Computed values

## Si3Ge (space group P-4m2) in which Tl replaces 2.08% of the Si atoms (7.5×10²⁰ cm⁻³), ordered alloy, neutral dopants (periodic supercell), site neighbored by 2 Si and 2 Ge, pristine r2SCAN lattice, site symmetry mm2, spin-orbit coupling excluded
HSE06 on r²SCAN geometries results
remark: this method missed its lab check; another form is close in energy, and other methods may prefer it
optical effective mass (undoped host with as many holes in rigid bands): 0.348 m_e
unscreened plasma energy (undoped host with as many holes in rigid bands): 1.73 eV

## F-doped α-Ga2O3 (R-3c) with 2.08% of the O sites substituted (1.3×10²¹ cm⁻³), periodically doped with neutral impurities, r2SCAN cell parameters from before doping, excluding SOC
HSE06 on r²SCAN geometries results
remark: this method missed its lab check
optical effective mass (undoped host with as many electrons in rigid bands): 0.422 m_e
unscreened plasma energy (undoped host with as many electrons in rigid bands): 2.06 eV

## InAlP2 (P-4m2) with 6.25% of the P sites occupied by Si (1.4×10²¹ cm⁻³), ordered alloy supercell, periodic charge-neutral doping, pristine r2SCAN lattice constants, SOC not included
TASK on r²SCAN geometries results
remark: the same calculation in HSE06 missed its lab check
optical effective mass (undoped host with as many holes in rigid bands): 0.676 m_e
unscreened plasma energy (undoped host with as many holes in rigid bands): 1.67 eV

## S-doped InAlP2 (P4̅m2), 3.12% S_P, 6.8×10²⁰ cm⁻³, ordered alloy supercell, periodic charge-neutral doping, pristine r2SCAN lattice constants, SOC not included
LAK on r²SCAN geometries results
remark: the same calculation in HSE06 missed its lab check; the sampled k-points may miss some valleys
optical effective mass (undoped host with as many electrons in jellium): 0.463 m_e
unscreened plasma energy (undoped host with as many electrons in jellium): 1.42 eV